Computed values

| Crystal | System | Method | Remark | Share of the assigned vibration in the band [%] |
|---|---|---|---|---|
| amorphous InGaZnO4 with 6.9 OH per nm² | band of the skeletal bend at C bonded to three C and N (mixed with the rock of CH3 bonded to C; the 2nd highest in wavenumber of 3 such; one mode per cell) at the reacting site before the step O-SiH2(NHtBu)* + H2O → O-SiH2(OH)* + tBuNH2 (earlier: SiH2(NHtBu)2 binds at O-H and loses NHtBu as tBuNH2), 1.2 nm² cell | r2SCAN+rVV10 | one small patch, and a learned potential made the glass | 46 |
| hydroxylated hexagonal La2O3(0001) surface with 10.0 OH/nm² | band of the bend of OH bonded to two La (mixed with the bend of OH bonded to three La; the 3rd highest in wavenumber of 3 such; one mode per cell) at the reacting site before the step O-H* + HfCl4 → O-HfCl3* + HCl, computational cell 1.2 nm² in area | r2SCAN+rVV10 | one of several forms of this termination | 60 |